Compound & Symmetry & Theory & Remark & Formation energy [eV/atom] & expt. \\
\hline
ordered Ta₁.₅Nb₀.₅S₅ & No. 99 & r2SCAN & doubtful: it includes the strain energy of another functional's geometry & -0.61 & - \\
ZrSiO₄ & No. 8 & LDA & doubtful: it includes the strain energy of another functional's geometry & -3.24 & ZrSiO4 (phase not stated): formation enthalpy = -2024 kJ/mol (single crystal, 298.15 K, derived from oxide decomposition equilibrium) \\